compound; functional; energy relative to the quartz analog [kJ/mol per T]
CFI polymorph of SiO2 under 0.7 bar at 310 K; PBE-D3(BJ); 9.08
ATO-framework AlPO4 at T = 345 K and P = 1 bar; PBE-D3(BJ); 8.06
CAN-type GaPO4 at 365 K and 2 bar; PBE-D3(BJ); 10.3
LAU-type SiGeO4 (258 K, 3 bar); PBE-D3(BJ); 17.8